Simulation summary

LAK on r2SCAN geometries gives an O atom (bonded to 1 Ga and 2 Zn at 1.79 to 1.96 Å) in a-In–Ga–Zn–O with cation ratio In:Ga:Zn = 1:1:4 (quenched, defect-free, sample ID 4) (remark: such values missed their lab check; a learned potential made the glass) a quadrupole coupling C_Q of ¹⁷O of 3.91 MHz.
DFT-HSE06 predicts that Co on C's site in C (Fd-3m) (in its lowest form at each charge) has a transition level above valence band (0/-1) of 3.30 eV, a pressure coefficient of the transition level's height above the valence band (0/-1) of 6 meV/GPa and a pressure coefficient of the transition level's depth below the conduction band (0/-1) of 0 meV/GPa.
RPBE-D3//r2SCAN+rVV10 predicts that MeNH2 adsorbed on bare Si(100), with buckled dimers (p(2×2)) (associative (non-dissociative) adsorption at 0.85 nm⁻²) (remark: the same calculation in r2SCAN+rVV10 missed its lab check) has an adsorption energy (negative if bound) of -1.56 eV.
r2SCAN+rVV10 predicts that initially bare (110)-oriented rutile TiO2 after replacement of 3.5 × 10¹⁴ O atoms/cm² with 2 F per atom removed (cell area 1.15 nm²) (remark: sensitive to the slab's thickness) has a highest occupied level of the slab's upper half (relative to vacuum) of -8.62 eV and a lowest unoccupied level of the slab's upper half (relative to vacuum) of -6.20 eV.
optB88-vdW//rev-vdW-DF2 gives MoH2* + H* → MoH* + H2* on Si-terminated Mo3Si(110) (remark: this method puts whole depositions too far uphill) a reaction energy (each species adsorbed separately) of -0.06 eV.
transition-state theory with Eckart tunneling on PBE0-D3(BJ)//ωB97X-D3(BJ) gives the gas-phase reaction Mo(MeCp)(CO)2(NO) + Si(OH)4 → Mo(OSi(OH)3)(CO)2(NO) + MeCpH (second reactant: a molecular model of a silanol, in a model with no Si-H; surface modeled: silica; MeCpH: 1-methylcyclopentadiene) (remark: not checked against measurements; another of the model's groups binds in the highest saddle, which may lie too low; part of the path wasn't followed, so the barrier may be higher) a log10 of the rate constant in cm³ molecule⁻¹ s⁻¹ (100 °C, high-pressure limit) of -30.7, a log10 of the rate constant in cm³ molecule⁻¹ s⁻¹ (200 °C, high-pressure limit) of -27.7, a log10 of the rate constant in cm³ molecule⁻¹ s⁻¹ (300 °C, high-pressure limit) of -25.7 and a log10 of the rate constant in cm³ molecule⁻¹ s⁻¹ (400 °C, high-pressure limit) of -24.3.
r2SCAN-D4//PBE0-D3(BJ) predicts that the gas-phase reaction Bi(NHtBu)3 → Bi(NH2)(NHtBu)2 + Me2C=CH2 (remark: not checked against measurements) has a reaction enthalpy at 298 K of 65.5 kJ/mol.
r2SCAN ΔSCF on r2SCAN+rVV10 geometries predicts that a C atom (in C4H4S; bonded to H and C, and to 3 Ru of the surface) of reacted thiophene (rearranged) on bare Ru(0001) slab (surface coverage 0.99 nm⁻²) (remark: its lab check passed, but had no case like this; other products may be lower) has a core-level C 1s binding energy (from the Fermi level, calibrated to one measured line) of 284.12 eV.
optB88-vdW//r2SCAN+rVV10 gives bis(ethylcyclopentadienyl)ruthenium adsorbed on a full inhibitor layer of trichloro(propyl)silane (bound by Si(nPr)Cl3 → SiC3H7Cl2* + Cl*; 2.0 per nm²) on Cu(111) (clean surface) (supercell area of 1.48 nm²) (remark: not checked against measurements) a molecular adsorption energy (negative if bound) of -1.10 eV.
a collision-limit estimate on CCSD(T)//PBE0-D3(BJ) with Lindemann falloff predicts that the gas-phase reaction (CH3)2NNH2 → CH3NNH2 + CH3 (remark: not checked against measurements) has a log10 of an upper bound on the rate constant in s⁻¹ (300 °C, in 100 Pa of N2) of -5.6.
TASK on r2SCAN geometries predicts that the monoclinic β polymorph of Ga2O3 (C2/m) with Ga-site Ce doping (site fraction 8.33%, dopant density 3.2×10²¹/cm³) (neutral dopant in a periodic supercell, site coordinated by 6 O, undoped r2SCAN lattice parameters, without SOC) (remark: not checked against measurements; one dopant per cell can't show mixed charge states; dopant states pin the Fermi level, so the carrier count is an estimate) has a number of free electrons per dopant of 0.08.
RPBE on r2SCAN geometries predicts that vacancy-assisted Ni migration in tetragonal tungsten disilicide (I4/mmm, no. 139) (substitutional on the W site, paired with V_W) (remark: not checked against measurements; an upper bound; activation energies built on it missed their lab check) has a migration barrier (within the (001) plane) of 6.32 eV, a upper bound on the migration barrier (in all three dimensions) of 6.71 eV and a top of the highest hop in which the guest moves (above the lowest guest-vacancy pair) of 2.68 eV.
r2SCAN+rVV10 predicts that Lu-doped m-Hf0.5Zr0.5O2 (P21/c), 6.25 cat% Lu, with 1.56% compensating O vacancies (on a (111) polar-phase template at +2% epitaxial strain, in its own energetically favored orientation, one Hf15Zr15Lu2O63 quasirandom configuration) has an effective coordination number of O of 3.4 and a mean bond length of O of 2.131 Å.
ωB97M(2)//PBE0-D3(BJ) predicts that the gas-phase reaction TaEt5 + H2O → TaEt4(OH) + C2H6 (remark: not checked against measurements) has a reaction enthalpy at 298 K of -170.2 kJ/mol.
r2SCAN+rVV10 predicts that zinc-blende Al0.67Sc0.33N co-doped with 4.17% Ca on the cation sublattice and 4.17% O on the anion sublattice (no applied stress, one SQS realization with cell contents Al30Sc16Ca2N46O2) (remark: not checked against measurements) has a lattice constant a of 4.562 Å.
DFT-HSE06 predicts that the N_{i} defect in wurtzite aluminum nitride (P6_3mc, no. 186) (charge 0, spin 1/2, about Cs symmetry, nucleus: Al with 4 N at 1.84 to 1.88 Å, 2.56 Å from the atom with the most spin, mean of 2 alike) (remark: the isotropic part lacks core polarization) has a principal ²⁷Al hyperfine value (smallest in size) of 51.6 MHz, a principal ²⁷Al hyperfine value (middle in size) of 52.0 MHz and a principal ²⁷Al hyperfine value (largest in size) of 73.8 MHz.
r2SCAN+SOC + Boltzmann transport with a constant relaxation time predicts that hexagonal CaZnPb (P6_3/mmc, no. 194) (crystal structure from r2SCAN) (remark: the same calculation in r2SCAN missed its lab check on Hall coefficients for a constant mean free path; the mean Hall coefficient's sign depends on the scattering that is assumed; so anisotropic that a polycrystal's value can lie far from the mean) has an ordinary weak-field Hall coefficient at 295 K (negative if electron-like) (field along a) of 13.9 ×10⁻¹⁰ m³/C, an ordinary weak-field Hall coefficient at 295 K (negative if electron-like) (field along c) of 0.959 ×10⁻¹⁰ m³/C and an ordinary weak-field Hall coefficient at 295 K (negative if electron-like) (averaged over directions) of 9.61 ×10⁻¹⁰ m³/C.
r2SCAN+rVV10 gives a rutile TiO2 supercell (16 formula units) containing 1 interstitial H plus 1 Y substituting for Ti (most favorable arrangement found, P1 symmetry, no external stress) (remark: not checked against measurements; the rutile cell can't hold a distortion that may lower it) an effective coordination number of Y of 6, a largest displacement of Y from its ideal site of 0.08 Å, a largest displacement of O from its ideal site of 0.32 Å, a mean bond length of H of 0.980 Å, a shortest bond of H of 0.980 Å and an effective coordination number of H of 1.
r2SCAN-D4//ωB97X-D3(BJ) predicts that the gas-phase dissociation FeI3 → FeI2 + I (remark: not checked against measurements) has a bond dissociation energy at 0 K of 1.91 eV.
vdW-DF2 predicts that PH3 on an otherwise clean Al(111) surface (associative (non-dissociative) adsorption at 0.91 nm⁻²) (remark: the same calculation in r2SCAN+rVV10 missed its lab check) has an adsorption energy (negative if bound) of -0.20 eV.
ωB97M-V//ωB97X-D3(BJ) predicts that the gas-phase dissociative ionization e⁻ + Htriaz → triaz + H⁺ + 2 e⁻ (parent molecule: 1,3-diisopropyltriazene, triaz: the neutral radical of the 1,3-diisopropyltriazenido ligand) has a thermochemical threshold energy at 0 K of 17.37 eV.
LAK + Landauer transport predicts that S at the Σ11 (113) symmetric tilt boundary about [1-10] in fcc Ir (on Ir sites, solute coverage 8.16 atoms/nm²) (remark: the same calculation in r2SCAN missed its lab check on pure metals' clean boundaries; may not be converged) has a specific resistance added to the clean boundary's of 0.547 fΩ m², a specific resistance of 0.845 fΩ m², a mean electron reflection probability of 62.9 % and a Landauer conductance per area of 0.7442 ×10¹⁵ S/m².
r2SCAN+rVV10 gives a surface O atom (bonded to 3 Ti, and to B of the adsorbate; level with the adsorbate-free surface's top heavy atom) beside intact adsorbed BF3 on (111) surface of TiN with a full oxygen overlayer where the next nitrogen layer would lie and hydrogen on every third oxygen atom (surface coverage 1.08 nm⁻²) (remark: an idealized termination) a shortest bond length O-Ti of 2.09 Å, a longest bond length O-Ti of 2.10 Å and a bond length O-B (to the adsorbate) of 1.52 Å.
LAK on r2SCAN geometries predicts that an In atom (bonded to 6 O; 3.94 Å from the defect) at interstitial H (charge -1; as a hydroxyl; nearest metals Ga at 2.4 Å, Zn at 2.7 Å, Ga at 2.8 Å, Zn at 2.8 Å and Zn at 3.0 Å) in a-In–Ga–Zn–O with cation ratio In:Ga:Zn = 3:1:1 (remark: such values missed their lab check, which had only other elements; a learned potential made the glass; it may ionize in a larger cell; metals trap two of the electrons, and in HSE06 such forms are almost never as stable as charge +1; includes a lasting rearrangement of the glass) has a quadrupole coupling C_Q of ¹¹⁵In of 122 MHz.